Simulation summary

Within r²SCAN, Ti3Fe4Sn (space group P4/mmm) (remark: doubtful: two programs disagree under PBEsol) is found to have a refractive index at 589 nm of 4.979, a k (589 nm) of 3.105 and a k (193 nm) of 2.354.
Within GGA-PBEsol, Nb (space group Im-3m) (+0.8% biaxial strain in the (110) plane) (remark: doubtful: two programs disagree under PBEsol) is found to have a refractive index at 589 nm of 2.923. When unstrained Nb (Im-3m) is measured, the refractive index is 3 (at 632.8 nm, ellipsometry).
AgCu2S2O10 (space group C2/m) (-3% strain applied along the [010] axis) was studied in GGA-PBEsol, where its refractive index at 589 nm equals 1.023, its k (589 nm) equals 0.728, its refractive index at 193 nm equals 2.053 and its k (193 nm) equals 0.223.
Within WC, NiPt3Si8 (space group Pm-3m) (+2.4% (110) biaxial strain) (remark: doubtful) is found to have a refractive index at 589 nm of 3.546 and a k (589 nm) of 2.132.
Ga6As3P2Sb (space group Cm) (+3% strain applied along the [001] axis) was studied in r²SCAN (remark: doubtful), where its refractive index at 589 nm equals 4.039 and its k (589 nm) equals 1.372.
AsAlNSb (space group P3m1) was studied in r²SCAN (remark: doubtful), where its refractive index at 589 nm equals 3.532.
Within r²SCAN, CsSbN2 (space group Fd-3m) (remark: doubtful: two programs disagree under PBEsol) is found to have a refractive index at 589 nm of 2.513 and a k (589 nm) of 0.349.
VW2 (space group P21/m) was studied in DFT-LDA (remark: doubtful), where its refractive index at 589 nm equals 3.679.